Q: What does r2SCAN+rVV10 give for the (102) surface of MgCdZn2Te4 (space group I-42m) (ending in MgCdZn2Te4 over MgCdZn2Te4)?
A: The shift of the outer Te atoms toward the vacuum, relative to the slab midplane is 0.19 angstrom, the shift of the outer Zn atoms toward the vacuum, relative to the slab midplane is -0.59 angstrom, the shift of the outer Cd atoms toward the vacuum, relative to the slab midplane is -0.55 angstrom and the shift of the outer Mg atoms toward the vacuum, relative to the slab midplane is -0.50 angstrom.

Task: estimate the r²SCAN result for a (0001)-oriented surface of layered LiRhO2 (outermost layer half a layer of Li, subsurface O, from the bulk band edges).
Answer: electron affinity (EA) 0.91 eV